DFT results

a slab model of the monoclinic ZrO₂ (110) surface (P21/c, free-standing, 8 cation layers) (both in-plane lattice parameters strained by +1.5%, bare faces) was studied in r2SCAN+rVV10 (remark: not checked against measurements), where its in-plane stress along the cell's 5.37 Å edge (of the equally strained bulk crystal, positive if tensile) equals 3.51 GPa, its in-plane stress perpendicular to the cell's 5.37 Å edge (of the equally strained bulk crystal, positive if tensile) equals 5.79 GPa, its in-plane shear stress magnitude along the cell's 5.37 Å edge (of the equally strained bulk crystal) equals 0.03 GPa, its surface stress along the cell's 5.37 Å edge (positive if tensile) equals -1.46 N/m, its surface stress perpendicular to the cell's 5.37 Å edge (positive if tensile) equals 1.44 N/m and its magnitude of the shear surface stress along the cell's 5.37 Å edge equals 0.13 N/m.